γ-CuTi-type TiAg, Sn_Ti, substituted fraction x = 1/16
functional: PET-MAD-S 1.6 (machine-learned potential)
ΔE_sub: -0.04 eV

Sr2ZnIn2 (C2/m, monoclinic), V_In^{0} (next to 2 Zn), 30 atoms/cell
functional: r2SCAN
density of states within about 0.4 eV of the Fermi energy: 0.623 states/eV per atom

Ta2NbMo2S10 (P1, triclinic)
functional: r2SCAN+rVV10+SOC
density of states within about 0.4 eV of the Fermi energy: 0.380 states/eV per atom

Ca3Cu2O5(010) surface (Immm, orthorhombic), 5.7 Å thick film
functional: r2SCAN
conduction band minimum below the vacuum level: 3.64 eV

RhPd, (11-20)-oriented film, thickness ≈ 10 Å, Au substituted for the outermost Pd
functional: PBEsol
density of states within about 0.2 eV of the Fermi energy: 1.617 states/eV per atom

Sr3AlO (Pm-3m, cubic), Cl_O, substituted fraction x = 1/8
functional: SCAN
density of states within about 0.4 eV of the Fermi energy: 0.616 states/eV per atom

LuScCF2 (C2/m, monoclinic)
functional: HSE06
E_form: -2.59 eV atom⁻¹

Hf4MoPd3 (P4/mmm, tetragonal), Hf_Mo^{0}, 32 atoms/cell
functional: MGGAC
density of states within about 0.4 eV of the Fermi energy: 0.852 states/eV per atom

Mn3Fe4 (R3m, rhombohedral)
functional: MEAM (force field)
remark: not the ground state
lowest Γ-point phonon frequency excluding acoustic modes (imaginary reported as negative): 41.03 1/cm

Ag2GeSbS4 (Pmn21), Te substituting for Sb, 1 in 4
functional: BEEF-vdW
density of states within about 0.4 eV of the Fermi energy: 0.134 states/eV per atom

LiPd2 (Fd-3m, cubic), V_Pd^{0}, 24 atoms/cell
functional: r2SCAN
average outward breathing displacement of the defect's nearest neighbours: -0.272 Å
largest displacement magnitude among host-lattice atoms: 1.332 Å

Zr2CrZn(110) surface (P4/mmm, tetragonal), 9.2 Å thick film
functional: r2SCAN
remark: doubtful: the reference from which the result counts may be unsound
γ_surf: 1.34 J m⁻²

zinc blende BeS (F-43m, cubic), Co_Be, substituted fraction x = 1/27
functional: WC
remark: doubtful: it includes the strain energy of another functional's geometry
ΔE_sub: 2.38 eV

Au5Cu3 (Cmmm, orthorhombic), Cd_Au (site 1 of 3), substituted fraction x = 1/20
functional: PBEsol
ΔE_sub: -0.29 eV

Y7Rh3 (P63mc, hexagonal), Zr_Y (site 1 of 3), substituted fraction x = 1/28
functional: r2SCAN+SOC
ΔE_sub: 0.31 eV

MgSc2Pd4Sn(11-20) surface (R-3m, rhombohedral), 4.6 Å thick film
functional: PBEsol
remark: doubtful
density of states within about 0.2 eV of the Fermi energy: 0.567 states/eV per atom

MgTiN2 (Pnma, orthorhombic)
functional: PBEsol
V/N: 11.3 Å³/atom

NiTa2O6 (P42/mnm), (100) surface, 7.1 Å film
functional: r2SCAN+rVV10
net spin moment: 0.22 μB/atom

Zr2PtGa3 (P63/mmc, hexagonal), Zr_Pt^{0}, 36-atom supercell, referenced to the pure elements
functional: MACE-MPA-0 (machine-learned potential)
defect formation enthalpy ΔHf: 1.97 eV

MnFe2Ni2 (R-3m, rhombohedral), Cu_Fe, substituted fraction x = 1/14
functional: SevenNet-l3i5 (machine-learned potential)
ΔE_sub: 0.60 eV

Pb7SnS8 (P4/mmm), P substituting for S (site 3 of 4), 1 in 16
functional: r2SCAN
remark: doubtful
ΔE_sub: 1.88 eV

L12 Fe3Ge, Re_Fe, substituted fraction x = 1/24
functional: PBEsol
density of states within about 0.4 eV of the Fermi energy: 0.906 states/eV per atom
spin polarisation near the Fermi level: -46.32 %
net spin magnetisation per cell: 50.36 μ_B
largest local spin magnetic moment μ_spin: 2.292 μ_B

Ti3TaSn2(10-10) surface (P-3m1, trigonal), 12.1 Å thick film
functional: r2SCAN
WF: 4.23 eV

Ga6P3As2Sb (Pmm2, orthorhombic), V_Ga^{0} (site 1 of 6), 24 atoms/cell
functional: r2SCAN
remark: doubtful: the moment doesn't fit the electron count, so bands are partly filled on this k-mesh
net spin magnetisation per cell: 1.467 μ_B
largest local spin magnetic moment μ_spin: 0.137 μ_B